Computed values

B on Si's site with added H near the interface of pseudomorphic Si0.75Ge0.25 on Si(001), 7.5 Å into the Si from interface 1
functional: r2SCAN meta-GGA
remark: one site in one model; not checked against measurements
energy cost of removing the bound H as a free atom with the Fermi energy at the valence band edge Ev of Si₀.₇₅Ge₀.₂₅: 1.87 eV
Eb vs. free H atom (EF = Ev + Eg/2 in Si₀.₇₅Ge₀.₂₅, > 0 if bound): 1.59 eV
Eb vs. free H atom (EF = Ec of Si₀.₇₅Ge₀.₂₅, > 0 if bound): 1.30 eV

bare h-La₂O₃(0001), band of the rock of CH3 bonded to N (the 2nd highest in wavenumber of 4 such; 2 modes per cell) at the reacting site after the step SiMe3(NMe2) → SiMe3* + NMe2*, 1.2 nm² cell
functional: r2SCAN+rVV10
remark: such values missed their lab check in r2SCAN+rVV10; the product may have lower forms
intensity-weighted band center in the harmonic approximation: 1134 cm-1
harmonic frequency with H replaced by D: 897 cm-1

fluorinated α-Al₂O₃(0001), θ(F) = 10.2 nm⁻², ligand transfer F* + Al(CH3)3 → CH3* + AlF(CH3)2, which hands CH3 to a top Al atom (originally bonded to 2 O and 2 F; already with 2 CH3 in place of as many F), 1.37 nm² cell
functional: ωB97M-V//r2SCAN+rVV10
remark: not checked against measurements; the starting surface has a lower form
E_ads of the reactant prior to reaction (more negative = stronger binding): -1.12 eV
ΔE_rxn (separated reactants → adsorbed products, before desorption): 0.49 eV

monoclinic ZnGaInO₄ (P2/m, No. 10), vacancy–tungsten defect pair (V_Zn–W_In), with its cations ordered, on the In site with 6 O neighbours at a mean 2.19 Å, net spin 1 μB at charge +2 and 0 μB at charge +1
functional: HSE06 hybrid DFT
remark: such values missed their lab check
structural relaxation energy of the q = +2 state from the atomic positions of the q = +1 state: 0.86 eV
Huang–Rhys factor in charge state +2, starting from the geometry of charge state +1: 32
effective phonon energy at charge +2, +2/+1 configuration coordinate: 21 meV
structural relaxation energy of the q = +1 state from the atomic positions of the q = +2 state: 1.48 eV
Huang–Rhys factor in charge state +1, starting from the geometry of charge state +2: 44
effective phonon energy at charge +1, +2/+1 configuration coordinate: 30 meV

diamond cubic Si (Fd3̄m, No. 227), sodium–gold defect pair (Naᵢ–Au_Si), charge -1, spin 1/2, about C1 symmetry, nucleus: Au with 4 Si at 2.33 to 2.50 Å and 1 Na at 2.57 Å, part of the defect, 2.5 Å from the atom with the most spin
functional: PBEsol on HSE06 geometries
site spin magnetisation (Voronoi-cell integration): 0.155 electrons

aqueous-phase Ti–O bond scission by HF + H₃O⁺ in the TiO₂ model cluster Ti(OH)₂F-OTi(OH)₃, 3 further explicit waters, etchant at 1 mol/L, its parts already together, a path on which the metal first binds the new group
functional: ωB97M-V/SMD//B3LYP-D4
remark: this method missed its lab check; the metal has fewer neighbors than in many solids, so may react far more easily than its film; the metal may hold too few waters; ωB97M-V's barriers on metals are below measured ones; forms with a further bridge, which can be much lower, were left out
gas-phase electronic contribution to the activation free energy at 25 °C: 95.9 kJ/mol
ΔΔG‡_solv (continuum model, 25 °C): -53.5 kJ/mol
zero-point energy contribution to the Gibbs free energy of activation at 25 °C: 8.8 kJ/mol
thermal enthalpy term ΔH‡_therm of the Gibbs energy of activation at 25 °C: -3.7 kJ/mol
entropic component of the activation free energy (−TΔS, 25 °C): 6.6 kJ/mol

amorphous SiO₂ surface with an OH density of 4.1 nm⁻², reaction O-H* + O-SiI3* → (O)2SiI2* + HI (later ligand exchange; following O-H* + SiI4 → O-SiI3* + HI; the grafted Si is bonded to one O of the surface), 1.45 nm² cell
functional: ωB97M-V//r2SCAN+rVV10
remark: r2SCAN+rVV10 missed its lab check on barriers; one patch of a glass that a learned potential made
energy barrier: 1.35 eV
reverse activation energy from the adsorbed products: 1.36 eV

ZrHfO₄ (Pc, No. 7), hydrogen–yttrium defect pair (Hᵢ–Y_Hf), polar orthorhombic phase, Hf and Zr in alternate (001) planes, charge -1, spin 1/2, about C1 symmetry, nucleus: Hf with 7 O at 2.06 to 2.20 Å, 3.38 Å from the atom with the most spin
functional: HSE06 hybrid DFT
remark: hardly checked against measurements for such a metal; this charge is never the stable one; the isotropic part lacks core polarization
isotropic hyperfine coupling constant of ¹⁷⁷Hf: -5.83 MHz
¹⁷⁷Hf dipolar HFC A_dip (A∥ = A_iso + 2A_dip): 1.49 MHz

chlorinated monoclinic HfO2(-111), with 9.2 Cl per nm², reaction Hf* + CNCH3(g) → Hf(CNCH3)* at a top Hf atom (originally bonded to 4 O and 3 Cl), 1.31 nm² cell
functional: r2SCAN+rVV10
remark: not checked against measurements; includes the strain of a crowded layer; may include a rearrangement of the surface
ligand uptake energy (negative = exothermic): -1.46 eV

the aqueous cleavage of the Sn-O bond of SnF3-OSn(OH)3 (a cluster model of SnO2) by F⁻, 3 further explicit waters, etchant at 1 mol/L, a path on which the metal first binds the new group
functional: ωB97M-V/SMD//B3LYP-D4
remark: this method missed its lab check; the change with temperature is unreliable; rough, as its top isn't a saddle; the metal has fewer neighbors than in many solids, so may react far more easily than its film; the metal may hold too few waters; ωB97M-V's barriers on metals are below measured ones; forms with a further bridge, which can be much lower, were left out
Gibbs free energy barrier at 80 °C (largest rise from the reactants or any preceding minimum): 79.3 kJ/mol
per-bond log10 TST rate (rate in s⁻¹) for 1 M etchant at T = 80 °C: 1.1

amorphous indium gallium zinc oxide with an atomic ratio of In:Ga:Zn = 1:2:1, O atom (of a hydroxyl; neighbours Zn at 1.98 Å (which has 4 O), Zn at 2.07 Å (4 O); H at 0.974 Å; 0.97 Å from the defect) at interstitial H (charge -1; as a hydroxyl; nearest metals Zn at 2.5 Å, Zn at 2.5 Å, Ga at 2.6 Å, Ga at 2.6 Å and Ga at 2.9 Å)
functional: HSE06 ΔSCF on r2SCAN geometries
remark: a learned potential made the glass; metals trap two of the electrons, and in HSE06 such forms are almost never as stable as charge +1; includes a lasting rearrangement of the glass; without the cell's charged background, about 0.2 eV higher per unit of positive charge
O 1s core-level binding energy shift relative to the O average in the defect-free film: 0.40 eV

Si on Ga's site with added H near the interface of amorphous SiO2 on β-Ga2O3(-201), 2.5 Å into the β-Ga2O3 from interface 1
functional: HISS
remark: one site in one model; its depth differs with its charge; not checked against measurements
passivation reaction energy (negative if exothermic) exchanging atoms with H2 molecules (Fermi level at mid-gap of β-Ga2O3): -1.39 eV

dissociation of adsorbed SiH₃N(CH₃)₂ into adsorbed N(CH₃)₂ and SiH₃ on the Si-terminated (112) surface of tetragonal WSi₂ carrying 6.4 Br atoms per nm², 1.24 nm² cell
functional: harmonic transition-state theory on r2SCAN+rVV10//rev-vdW-DF2
remark: the same calculation in rev-vdW-DF2 missed its lab check on clean surfaces' barriers; the layer has a lower arrangement that the search missed; the surface itself rearranges; may be too fast, as any rise to the separated fragments isn't counted
common logarithm of the reaction probability per surface collision from the gas phase at 300 °C, layer blocking not included: -18.6

4H-SiC, phosphorus–carbon defect pair (P_Si–C_Si), on the quasi-cubic site of Si and the quasi-cubic site of Si, net spin 0 μB at charge +1 and 1 μB at charge 0
functional: r2SCAN meta-GGA
remark: one charge is never the lowest (negative U); from an extrapolated curve; such values missed their lab check
structural relaxation energy of the q = 0 state from the atomic positions of the q = +1 state: 0.99 eV
Huang–Rhys factor in charge state 0, starting from the geometry of charge state +1: 21

hydroxyl-covered monoclinic ZrO₂(1̄11) with 4.5 bridged OH groups per nm², band of the O-H stretch of weakly hydrogen-bonded OH bonded to Zr (one mode per cell) at the reacting site after the step O-HfCl3* + H2O → O-HfCl2(OH)* + HCl (earlier: HfCl4 binds at O-H and loses Cl as HCl), 1.3 nm² cell
functional: rev-vdW-DF2
remark: such values missed their lab check in r2SCAN+rVV10; the product may have lower forms
ω_harm: 3627 cm-1

a Ga dangling bond (backed by two As and one O) with added Br near the interface of Al2O3 on cation-terminated In0.5Ga0.5As(001), 0.4 Å into the In0.5Ga0.5As from interface 1, the upper cation-terminated (001) face of In0.5Ga0.5As against Al2O3
functional: HISS
remark: one site in one model; the site was built around H, so may be tight; a lower structure may be missing; not checked against measurements
energy change upon passivation, with atoms supplied by or released as Br₂ molecules and the Fermi energy at the center of the In₀.₅Ga₀.₅As bandgap (negative when exothermic): -1.77 eV
energy of passivation by HBr with release of 1/2 H₂ (exothermic if negative), Fermi level at mid-gap of In₀.₅Ga₀.₅As: -1.20 eV

cubic Mo₃Si (Pm3̄n, No. 223), nickel-for-silicon substitution
functional: PBEsol on r2SCAN geometries
remark: not checked against measurements
defect formation energy of dissolved Ni, chemical potentials fixed by bulk Ni and bulk Si: 1.26 eV

cubic CdMg₃Te₄ (P4̄3m, No. 215), erbium-for-cadmium substitution, an ordered alloy
functional: HSE06 + a hydrogenic model with r2SCAN's band mass
remark: spin-orbit coupling matters here, and is left out; the host's gap may be too narrow; this method missed its lab check; 4f levels left out
ε(0/+) − Ev: 2.71 eV
Ec − ε(0/+): 0.04 eV

F_O in amorphous In-Zn oxide (In:Zn = 2:1), at an O site originally bonded to In at 2.04 Å, In at 2.05 Å, In at 2.11 Å
functional: r2SCAN meta-GGA
remark: a learned potential made the glass; not checked against measurements; one site in one model
Fermi level, counted upwards from the conduction band minimum, at which the ion takes two electrons and parts into a neutral O vacancy and a distant ion (charge +1): 0.50 eV

TiC (Fm-3m), interstitial In
functional: optB86b-vdW on r2SCAN geometries
remark: not checked against measurements; it pushes an atom of C off its site
In defect formation energy (reference: elemental bulk In): 8.92 eV

a-LaAlO₃, reaction Al-O + HCl → Al-Cl + H-O of one molecule with one Al-O bond, at one 1.79 Å bond picked as typical, with the attacked Al bonded to 4 O, and the leaving O to 2 Al and 1 La at angles of 93° and 126° to the bond, in the product
functional: r2SCAN+rVV10
remark: a learned potential made the glass; other bonds change too; the molecule falls apart with no barrier; the attacked bond doesn't fully break
Bader effective charge of the Al being attacked: 2.47 e
Bader effective charge of the departing O atom: -1.54 e
Bader charge of the molecule-derived Cl: -0.78 e
transferred-H Bader charge: 0.64 e

the aqueous oxidation of the Si-C bond of Si(OSiH3)2(OH)-CH3 (a cluster model of a low-k organosilicate) by HO2⁻, 3 further explicit waters, etchant at 1 mol/L, multistep oxidation
functional: LC-ωPBE-D3(BJ)/SMD//B3LYP-D4
remark: this method missed its lab check
free energy of the pre-reaction complex with respect to the isolated reactants at 25 °C: -5.7 kJ/mol
first transition-state free energy referenced to the reactants at infinite separation (silicon–oxygen bond formation, 25 °C): 42.4 kJ/mol
relative Gibbs energy of the intermediate adduct (25 °C, separated reactants taken as zero): 30.8 kJ/mol
relative free energy of the second TS (reference: separated reactants), C–O bond forming as the Si–C and O–O bonds break, with transfer of H, 25 °C: 153.4 kJ/mol
free energy of the product complex with respect to the isolated reactants at 25 °C: -342.7 kJ/mol

Si₂H₆* → SiH₃SiH₂* + H* on the Si-terminated NiSi₂(111) surface with 1.7 PF₃/nm² preadsorbed, 1.15 nm² cell
functional: r2SCAN+rVV10//rev-vdW-DF2
remark: not checked against measurements; an adsorbed state may be short-lived
reaction energy for separately adsorbed reactants and products: -1.05 eV

hydroxylated (001) surface of anatase TiO₂ with 4.7 terminal OH groups per nm², F atom (bonded to Hf) of intact adsorbed HfF4, coverage 0.78 per nm²
functional: HSE06 ΔSCF on r2SCAN+rVV10 geometries
remark: not checked against measurements; the real surface's full reconstruction is left out
ΔBE(F 1s) vs. F bonded to Hf in HfF₄(g): -2.91 eV